When Ti(HBr)(NH₂)Br₃* formation from Ti(NH₃)Br₄* on N/Ti-terminated TiN(100) is calculated with rev-vdW-DF2 (remark: further bonds break past the saddle), the N-H separation at the saddle point for the dissociating bond is 1.58 angstrom, the d(Br–H) at the transition state for the incipient bond is 1.57 angstrom, the magnitude of the TS imaginary frequency with the slab atoms held fixed is 181 cm⁻¹, the Bader charge on the adsorbate in the transition state (net) is -0.76 e and the zero-point vibrational energy correction to the forward reaction barrier is -0.17 eV. We ran rev-vdW-DF2 on the reaction CNH* → CN* + H* on Co/Si-terminated CoSi2(110) and found that its N-H separation at the saddle point for the dissociating bond is 1.41 angstrom, its magnitude of the TS imaginary frequency with the slab atoms held fixed is 1192 cm⁻¹, its Bader charge on the adsorbate in the transition state (net) is -0.61 e and its zero-point vibrational energy correction to the forward reaction barrier is -0.18 eV. We ran rev-vdW-DF2 on the reaction Ta((CH3)3CN)(N(CH3)2)2(NH2)* → Ta((CH3)3CN)(HN(CH3)2)(N(CH3)2)(NH)* on N-terminated ε-TaN(10-11) and found that its N-H separation at the saddle point for the dissociating bond is 1.31 angstrom, its d(N–H) at the transition state for the incipient bond is 1.33 angstrom, its magnitude of the TS imaginary frequency with the slab atoms held fixed is 1399 cm⁻¹, its Bader charge on the adsorbate in the transition state (net) is -0.33 e and its zero-point vibrational energy correction to the forward reaction barrier is -0.18 eV. We ran rev-vdW-DF2 on the H-transfer step from adsorbed CHNH₂ to the Ru(0001) surface, CHNH₂* → CHNH* + H* and found that its N-H separation at the saddle point for the dissociating bond is 1.33 angstrom, its magnitude of the TS imaginary frequency with the slab atoms held fixed is 1186 cm⁻¹, its Bader charge on the adsorbate in the transition state (net) is -0.35 e and its zero-point vibrational energy correction to the forward reaction barrier is -0.18 eV. We ran rev-vdW-DF2 on the H-transfer step from adsorbed NH₃ to the Rh(111) surface, NH₃* → NH₂* + H* and found that its N-H separation at the saddle point for the dissociating bond is 1.43 angstrom, its magnitude of the TS imaginary frequency with the slab atoms held fixed is 1145 cm⁻¹, its Bader charge on the adsorbate in the transition state (net) is -0.01 e and its zero-point vibrational energy correction to the forward reaction barrier is -0.17 eV. We ran rev-vdW-DF2 on the reaction NH* → H* + N* on Si-terminated C49-TiSi2(021) (axes a < c < b) and found that its N-H separation at the saddle point for the dissociating bond is 1.50 angstrom, its magnitude of the TS imaginary frequency with the slab atoms held fixed is 1308 cm⁻¹, its Bader charge on the adsorbate in the transition state (net) is -1.66 e and its zero-point vibrational energy correction to the forward reaction barrier is -0.17 eV. When the reaction Mo(N(CH3)2)3(NH)* → Mo(HN(CH3)2)(N(CH3)2)2N* on Mo/N-terminated β-Mo2N(001) is calculated with rev-vdW-DF2, the N-H separation at the saddle point for the dissociating bond is 1.20 angstrom, the d(N–H) at the transition state for the incipient bond is 1.43 angstrom, the magnitude of the TS imaginary frequency with the slab atoms held fixed is 1157 cm⁻¹, the Bader charge on the adsorbate in the transition state (net) is -0.97 e and the zero-point vibrational energy correction to the forward reaction barrier is -0.10 eV. When NH(a) → H(a) + N(a) on the Mo(110) surface with a preadsorbed NH layer of areal density 12.5 nm⁻² (1.12 nm² of surface per periodic cell) is calculated with rev-vdW-DF2, the N-H separation at the saddle point for the dissociating bond is 1.42 angstrom, the magnitude of the TS imaginary frequency with the slab atoms held fixed is 1415 cm⁻¹, the Bader charge on the adsorbate in the transition state (net) is -1.11 e and the zero-point vibrational energy correction to the forward reaction barrier is -0.18 eV. We ran rev-vdW-DF2 on the surface reaction CH₃NHC* → CH₃NC* + H* on the Ni-terminated δ-Ni₂Si(100) surface (axes b < a < c) and found that its N-H separation at the saddle point for the dissociating bond is 1.24 angstrom, its magnitude of the TS imaginary frequency with the slab atoms held fixed is 912 cm⁻¹, its Bader charge on the adsorbate in the transition state (net) is -0.18 e and its zero-point vibrational energy correction to the forward reaction barrier is -0.21 eV. When the reaction CHNH* → HCN* + H* on Si-terminated ZrSi2(021) (axes c < a < b) is calculated with rev-vdW-DF2, the N-H separation at the saddle point for the dissociating bond is 1.51 angstrom, the magnitude of the TS imaginary frequency with the slab atoms held fixed is 991 cm⁻¹, the Bader charge on the adsorbate in the transition state (net) is -1.79 e and the zero-point vibrational energy correction to the forward reaction barrier is -0.22 eV. When the H-transfer step from adsorbed CH₂C(CH₂)NH₂ to the Cu(111) surface, CH₂C(CH₂)NH₂* → CH₂C(CH₂)NH* + H* is calculated with rev-vdW-DF2, the N-H separation at the saddle point for the dissociating bond is 1.66 angstrom, the magnitude of the TS imaginary frequency with the slab atoms held fixed is 1028 cm⁻¹, the Bader charge on the adsorbate in the transition state (net) is -0.51 e and the zero-point vibrational energy correction to the forward reaction barrier is -0.24 eV. When the reaction HiPr-amd* → iPr-amd* + H* on Co/Si-terminated CoSi(100) (HiPr-amd: N,N'-diisopropylacetamidine, iPr-amd: N,N'-diisopropylacetamidinate) is calculated with rev-vdW-DF2, the N-H separation at the saddle point for the dissociating bond is 1.36 angstrom, the magnitude of the TS imaginary frequency with the slab atoms held fixed is 986 cm⁻¹, the Bader charge on the adsorbate in the transition state (net) is -0.43 e and the zero-point vibrational energy correction to the forward reaction barrier is -0.11 eV. When the step NH₃* + Br* → NH₂* + HBr* on NbSi₂(101̄2) with Si termination is calculated with rev-vdW-DF2, the N-H separation at the saddle point for the dissociating bond is 1.63 angstrom, the d(H–Br) at the transition state for the incipient bond is 1.56 angstrom, the magnitude of the TS imaginary frequency with the slab atoms held fixed is 343 cm⁻¹, the Bader charge on the adsorbate in the transition state (net) is -0.70 e and the zero-point vibrational energy correction to the forward reaction barrier is -0.18 eV. We ran rev-vdW-DF2 on the H-transfer step from adsorbed CH₃NH to the Co(0001) surface, CH₃NH* → CH₃N* + H* and found that its N-H separation at the saddle point for the dissociating bond is 1.32 angstrom, its magnitude of the TS imaginary frequency with the slab atoms held fixed is 941 cm⁻¹, its Bader charge on the adsorbate in the transition state (net) is -0.55 e and its zero-point vibrational energy correction to the forward reaction barrier is -0.19 eV. When the H-loss step CH₃NH₂* → CH₃NH* + H* on the ScSi(010) slab (Sc/Si-terminated, bulk cell edges c < a < b) is calculated with rev-vdW-DF2, the N-H separation at the saddle point for the dissociating bond is 1.55 angstrom, the magnitude of the TS imaginary frequency with the slab atoms held fixed is 1059 cm⁻¹, the Bader charge on the adsorbate in the transition state (net) is -0.70 e and the zero-point vibrational energy correction to the forward reaction barrier is -0.24 eV. We ran rev-vdW-DF2 on the reaction NH* + O* → OH* + N* on Ru/Si-terminated CsCl-type RuSi(110) and found that its N-H separation at the saddle point for the dissociating bond is 1.27 angstrom, its d(H–O) at the transition state for the incipient bond is 1.28 angstrom, its magnitude of the TS imaginary frequency with the slab atoms held fixed is 1417 cm⁻¹, its Bader charge on the adsorbate in the transition state (net) is -2.29 e and its zero-point vibrational energy correction to the forward reaction barrier is -0.14 eV. We ran rev-vdW-DF2 on the reaction CH2NH2* → CH2NH* + H* on Si-terminated tetragonal MoSi2(112) (remark: the surface itself rearranges) and found that its N-H separation at the saddle point for the dissociating bond is 1.48 angstrom, its magnitude of the TS imaginary frequency with the slab atoms held fixed is 1237 cm⁻¹, its Bader charge on the adsorbate in the transition state (net) is -1.19 e and its zero-point vibrational energy correction to the forward reaction barrier is -0.21 eV. We ran rev-vdW-DF2 on the decomposition of chemisorbed or physisorbed Hf(NH)I to surface-bound HfNI and H on Hf/N-terminated HfN(100) (remark: the program warned about an electronic state; the barrier may be too low, as DFT didn't follow the whole path) and found that its N-H separation at the saddle point for the dissociating bond is 1.47 angstrom, its magnitude of the TS imaginary frequency with the slab atoms held fixed is 1254 cm⁻¹, its Bader charge on the adsorbate in the transition state (net) is -0.76 e and its zero-point vibrational energy correction to the forward reaction barrier is -0.11 eV. When scission of CH₃NH* into CH₃N* and H* on the (011) face of IrSi terminated by Si (axes b < a < c) is calculated with rev-vdW-DF2, the N-H separation at the saddle point for the dissociating bond is 1.55 angstrom, the magnitude of the TS imaginary frequency with the slab atoms held fixed is 1022 cm⁻¹, the Bader charge on the adsorbate in the transition state (net) is -0.79 e and the zero-point vibrational energy correction to the forward reaction barrier is -0.18 eV. When the hydrogenation of hfac* by N₂H₄* to hfacH* and NH₂NH* on Ir(211) (Hhfac: hexafluoroacetylacetone (enol), hfac: hexafluoroacetylacetonate) is calculated with rev-vdW-DF2, the N-H separation at the saddle point for the dissociating bond is 1.25 angstrom, the d(O–H) at the transition state for the incipient bond is 1.25 angstrom, the magnitude of the TS imaginary frequency with the slab atoms held fixed is 922 cm⁻¹, the Bader charge on the adsorbate in the transition state (net) is -0.61 e and the zero-point vibrational energy correction to the forward reaction barrier is -0.11 eV. We ran rev-vdW-DF2 on the decomposition of chemisorbed or physisorbed CHNH₂ to surface-bound CHNH and H on Al/Ni-terminated NiAl(110) and found that its N-H separation at the saddle point for the dissociating bond is 1.46 angstrom, its magnitude of the TS imaginary frequency with the slab atoms held fixed is 1151 cm⁻¹, its Bader charge on the adsorbate in the transition state (net) is -1.13 e and its zero-point vibrational energy correction to the forward reaction barrier is -0.23 eV. When splitting of chemisorbed CHNH₂ into adsorbed CHNH and a hydrogen adatom on Si-terminated WSi₂(112) with the tetragonal structure is calculated with rev-vdW-DF2, the N-H separation at the saddle point for the dissociating bond is 1.45 angstrom, the magnitude of the TS imaginary frequency with the slab atoms held fixed is 1234 cm⁻¹, the Bader charge on the adsorbate in the transition state (net) is -0.53 e and the zero-point vibrational energy correction to the forward reaction barrier is -0.20 eV. We ran rev-vdW-DF2 on the decomposition of chemisorbed or physisorbed CH₃C(CH₂)NH₂ to surface-bound CH₃C(CH₂)NH and H on Ni/Si-terminated NiSi(111) and found that its N-H separation at the saddle point for the dissociating bond is 1.50 angstrom, its magnitude of the TS imaginary frequency with the slab atoms held fixed is 1127 cm⁻¹, its Bader charge on the adsorbate in the transition state (net) is -1.66 e and its zero-point vibrational energy correction to the forward reaction barrier is -0.23 eV.